clean NiAl(110), C atom (bonded to 3 H and C; one of 3 alike) of intact adsorbed AlEt3, 1.08 nm⁻² coverage; PBEsol ΔSCF on r2SCAN+rVV10 geometries (remark: its lab check passed, but had no case like this; the hole is probably overscreened in this small cell; a charge-transfer final state, so the main line may lie higher); C 1s core-level binding energy relative to E_F (calibrated against one experimental peak) 284.49 eV
gaseous GeMe2Et, name: ethyldimethylgermanium; B2GP-PLYP-D3(BJ)//ωB97X-D3(BJ) (remark: not checked against measurements); vertical ionisation energy (VIE) 7.16 eV; adiabatic ionization energy 6.17 eV; electron affinity at the fixed neutral geometry 0.51 eV; EA_ad 1.20 eV; VDE of the anion 1.71 eV
gas-phase bond fission of CoFCl yielding CoF + Cl; CCSD(T)//ωB97X-D3(BJ) (remark: not checked against measurements; a ground state's spin is unsure); dissociation energy at 0 K 4.44 eV
tetragonal lanthanum ruthenium germanide (LaRu2Ge2) (I4/mmm), r2SCAN lattice parameters and atomic positions; r2SCAN + Boltzmann transport with a constant mean free path (remark: this method missed its lab check; so anisotropic that a polycrystal's value can lie far from the mean); ordinary low-field Hall coefficient R_H for B ∥ a at 295 K (negative for electrons) 2.61 ×10⁻¹⁰ m³/C; weak-field ordinary Hall constant at 295 K for a c-axis field (positive if hole-like) 2.90 ×10⁻¹⁰ m³/C; direction-averaged ordinary low-field Hall coefficient R_H at 295 K (negative for electrons) 2.71 ×10⁻¹⁰ m³/C
gaseous BFBr, name: bromofluoroboron; ωB97M-V//ωB97X-D3(BJ); B 2s character of the orbital vacated on vertical ionization 34 %; B 2p character of the orbital vacated on vertical ionization 28 %; Br 4p character of the orbital vacated on vertical ionization 22 %; F 2p character of the orbital vacated on vertical ionization 7 %; portion of the vertically ionised orbital falling outside the shells occupied in the free atoms 9 %; RMS radius of the orbital vacated by vertical ionization 1.6 angstrom
gas-phase reaction HfEtCl3 → HfEtCl2 + Cl; PBE0-D3(BJ); Hf-Cl bond distance to the departing ligand in the reactant complex 2.317 angstrom; total Wiberg-Mayer bond order to the leaving ligand 1.05; relaxed bond force constant k_relaxed for the bond that dissociates 245 N/m; q_Bader(leaving ligand) in the reactant -0.63 e; D_e (frozen fragment geometries) 548 kJ/mol
hexagonal molybdenum carbide (MoC) (P-6m2), interstitial Al atom; optB86b-vdW on r2SCAN geometries (remark: not checked against measurements); impurity formation energy of Al with μ_Al = E_bulk(Al) 5.54 eV
Ge(100)-(2×1):H with one H per dimer atom, etch step (*Ge)2(*GeH)GeF + HF(g) → (*Ge)2GeF2 + *GeH2 (HF breaking the Ge-Ge dimer bond), 1.28 nm² supercell; transition-state theory on RPBE//r2SCAN+rVV10 (remark: r2SCAN+rVV10 missed its lab check on barriers); log₁₀ of the barrier-crossing rate (s⁻¹ per free site) from the gas phase at 25 °C and 1 Torr -16.1; log₁₀ of the barrier-crossing rate (s⁻¹ per free site) from the gas phase at 250 °C and 1 Torr -7.7; log₁₀ of the barrier-crossing rate (s⁻¹ per free site) from the gas phase at 600 °C and 1 Torr -3.1; log10 of the rate constant in s⁻¹ for reaction from the adsorbed state at 25 °C -9.1
GeO2 in the amorphous state, reaction Ge-O + HF → Ge-F + H-O of one molecule with one Ge-O bond, for one representative 1.75 Å Ge–O bond, attacked Ge coordinated by 4 O, leaving O by 2 Ge, Ge–O–Ge angle 132°; rev-vdW-DF2 on r2SCAN+rVV10 geometries (remark: not checked against measurements; a learned potential made the glass); relative energy ΔE of the reactant complex (free gas + empty glass = 0) -0.32 eV
ligand dissociation (Ti(CH3CH(CH2)CH3)Br3* → TiBr3* + CH3CH(CH2)CH3*) on the Al termination of γ-TiAl(110); optB88-vdW//rev-vdW-DF2 (remark: the same calculation in rev-vdW-DF2 missed its lab check); E_a from the adsorbed reactant 0.37 eV
aqueous-phase ligand exchange between [Ru(OH)4(H2O)2] and HF yielding [RuF(OH)3(H2O)2] + H2O; LC-ωPBE-D3(BJ)/SMD//B3LYP-D4 with no outer waters (remark: not checked against measurements, and ωB97M-V/SMD's mean absolute error on binding constants is 8.1 log units); log10 equilibrium constant (25 °C) 8.3
Al2O3 in the amorphous state, reaction Al-O + HF → Al-F + H-O of one molecule with one Al-O bond, TS, one site selected for low E_TS: d(Al–O) = 1.88 Å, CN(attacked Al) = 5 O, CN(leaving O) = 3 Al, angles to the bond 94° and 131°; r2SCAN+rVV10 (remark: a learned potential made the glass); Bader effective charge of the Al being attacked 2.52 e; partial charge (Bader) on the leaving O -1.61 e; partial charge (Bader) on the molecule's F -0.82 e; transferred-H Bader charge 0.70 e
gas-phase dissociation InH2(NEt2) → InH2 + NEt2; CCSD(T)//ωB97X-D3(BJ) (remark: not checked against measurements); dissociation energy at 0 K 2.79 eV
an isolated pair of neutral Cu and Y atoms, lowest electronic state found, relative to the separate atoms; scalar-relativistic PBE0 (remark: not checked against measurements); E_int at R = 0.6 Å 1010.8 eV; E_int at R = 0.7 Å 550.7 eV; E_int at R = 0.8 Å 311.1 eV; E_int at R = 0.9 Å 184.6 eV; E_int at R = 1 Å 113.6 eV; E_int at R = 1.1 Å 71.21 eV
zinc blende Al0.67Sc0.33N with Be on 18.8% of the cation sites and compensating vacancies on 6.25% of the N sites, stress-free, one quasi-random Al23Sc16Be9N45 cell; DFT (PBEsol) (remark: not checked against measurements); unit-cell edge length a 4.484 angstrom
transition state of the gas-phase reaction Si(CH3)3(OCH3) + cyclo[NHSiH2NHSiH2] → Si(CH3)3(cyclo[NSiH2NHSiH2]) + CH3OH, singlet path; second reactant: a molecular model of a silazane ring of two Si; surface modeled: silicon nitride; ωB97X-D3(BJ); length of the developing hydrogen–oxygen bond 1.33 angstrom; BO_Mayer(H–O) of the forming bond 0.34
amorphous In-Ga-Zn oxide (In:Ga:Zn = 1:4:1), O atom (neighbours Ga at 1.82 Å (which has 3 O), Ga at 1.84 Å (4 O); 2.78 Å from the defect) at an O vacancy (charge 0; the missing O was bonded to 1 In and 2 Ga; nearest metals Ga at 1.6 Å, Ga at 1.7 Å, In at 2.0 Å, Ga at 3.0 Å and Ga at 3.3 Å); LAK on r2SCAN geometries (remark: such values missed their lab check; a learned potential made the glass); ¹⁷O quadrupolar coupling constant C_Q 5.08 MHz; asymmetry η_Q of the quadrupole coupling tensor 0.23
polar orthorhombic (Pca21) ZrO2 with Ge on 6.25% of the cation sites, uniform switching through the tetragonal structure, (001) film, ε_biax = +1%, one quasirandom Zr30Ge2O64 cell; r2SCAN+rVV10 (remark: the tetragonal structure is distorted); mean anion travel with respect to the cation sublattice 0.441 angstrom; effective anion charge averaged over the switching path -1.90 e
Si-I, complex of a Te substitutional and a monovacancy, charge -1, spin 1/2, about Cs symmetry, nucleus: Si with 4 Si at 2.36 to 2.39 Å, 4.05 Å from the atom with the most spin, mean of 2 alike; r2SCAN on HSE06 geometries (remark: the isotropic part lacks core polarization); ²⁹Si a_iso -26.5 MHz; axial spin-dipolar term b of the ²⁹Si A-tensor (A∥ = a_iso + 2b) -3.93 MHz
Ru(0001) (clean surface), trichloro(propyl)silane adsorbed, 1.01 nm² surface unit cell; r2SCAN+rVV10; closest approach of the molecule's Cl to any surface Ru atom 2.60 angstrom; adsorbate net charge from Bader analysis -0.05 e
reconstructed, F-bearing fluorinated monoclinic ZrO2(-111) surface with 3.0 HF adsorbed per nm², removal of one surface atom as H2O(g), surface unit cell of 1.33 nm²; RPBE//r2SCAN+rVV10 (remark: not checked against measurements; a rebuilt layer, which a real surface needn't reach; an upper bound); E_removal (easiest site found, any ligands from the surface) 0.99 eV
elementary step cyclo[CH(O)CHCH2CHCHCH]* + O* -> cyclo[CCH(O)CHCH2CHCH]* + OH* on the Ir(211) surface; rev-vdW-DF2 (remark: this method missed its lab check); E_a relative to separately adsorbed reactants 1.61 eV
P at the Σ9 symmetric tilt boundary with GB plane (114) and tilt axis [1-10] in bcc Mo, replacing Mo at the most compressed boundary site, coverage of one solute atom per 0.84 nm²; r2SCAN meta-GGA (remark: this method missed its lab check); segregation energy relative to a substitutional site in bulk Mo (negative = favorable segregation) -2.12 eV
TiN(111), with a full layer of O in the places of the next N, and H on one O in three, carrying the product of O-H* + MoO2Cl2 → O-MoO2Cl* + HCl, H2 adsorbed, 0.93 nm² surface unit cell; optB88-vdW//r2SCAN+rVV10 (remark: not checked against measurements; includes a surface proton's move); E_ads of the molecule (negative = bound) 0.14 eV
isolated system of one neutral iron atom and one neutral lanthanum atom, head-on approach along the lowest potential curve found, at the stated c.m. energy; scalar-relativistic LDA (remark: not checked against measurements); closest-approach distance at 1000 eV 0.621 angstrom; closest-approach distance at 3000 eV 0.4479 angstrom
4H-SiC (P63mc), Ru on Si's site, on the 2b site with 4 C neighbours at a mean 1.89 Å, with the pure elements as reservoirs; r2SCAN with HSE06 band edges (remark: not checked against measurements); midgap formation energy 4.01 eV; stable charge state q at midgap E_F 0.00 e
monolayer MoS2, after replacing 11.5 S per nm² by 2 O each, removal of one surface atom as MoO3(g), 1.40 nm² cell; HSE06//r2SCAN+rVV10 (remark: not checked against measurements; a rebuilt layer, which a real surface needn't reach; an upper bound); E_removal (easiest site found, any ligands from the surface) 4.94 eV
amorphous InGaZnO4 of low density (5.53 g/cm³), In atom (bonded to 6 O at 2.09 to 2.59 Å), defect-free, quenched sample 4; HSE06 on r2SCAN geometries (remark: such values missed their lab check, which had only other elements; a learned potential made the glass); ¹¹⁵In quadrupolar coupling constant C_Q -199 MHz
single Cu adatom on the Ta(110) surface alloy with 25 at.% Ge in the outermost layer; RPBE (remark: not checked against measurements; the clean slab's structure differs between functionals; the added element's arrangement is assumed); activation energy for adatom hopping along the easiest direction 0.327 eV; E_a for exchange with a surface atom 0.414 eV
disordered RuO2 layer on Ru(0001), with 3.8 OH per nm² (a model of ruthenium's native oxide), bis(ethylcyclopentadienyl)ruthenium adsorbed on a full inhibitor layer of (dimethylamino)trimethylsilane (bound by SiMe3(NMe2) + H* → SiC3H9* + C2H7N; 2.5 per nm²), less one molecule per cell,, 1.57 nm² cell; optB88-vdW//r2SCAN+rVV10 (remark: not checked against measurements; its electronic state is in doubt; one patch of a glass that a learned potential made); E_ads of the molecule (negative = bound) -1.09 eV
zinc-blende GaAs (F-43m), Ga vacancy, net spin moment: 3 μB for charge 0, 2 μB for charge -1; DD-r2SCAN (remark: the spin is unsure; the carrier changes its orbital on the way; such barriers missed their lab check, and real ones can be far lower); E_b (Marcus), electron capture, q = 0 0.87 eV; nonradiative hole capture barrier in the Marcus approximation, charge state -1 before capture 0.00 eV
α-cristobalite SiO2(101) surface with 4.9 single silanol groups per nm², band of the O-H stretch of weakly hydrogen-bonded OH bonded to Si (the lower in wavenumber of 2 such; one mode per cell) at the reacting site before the step O-HfCl3* + N2H4 → O-HfCl2(NHNH2)* + HCl (earlier: HfCl4 binds at O-H and loses Cl as HCl), 1.6 nm² supercell; rev-vdW-DF2; mean length of the bonds involved in the stretch 0.981 angstrom